First-principles data

## one Cu adatom on 6% biaxially tensile-strained free-standing monolayer 1H-MoS$_2$ with two S vacancies, one on each face, as near as they can be
r²SCAN+rVV10 results
remark: this method missed its lab check
adsorption energy at the most stable site, relative to the isolated atom (positive = bound): 3.93 eV
saddle-point energy for permeation relative to the free atom: -3.97 eV
energy of the Cu atom at its global minimum site, bulk Cu as reference: 0.20 eV
energy relative to bulk Cu at the transition state for passing through: 0.17 eV
relative energy of the deepest site (zero: adatom on pristine sheet): -1.38 eV
saddle-point energy for permeation through the sheet, relative to an adatom on the pristine sheet: -1.41 eV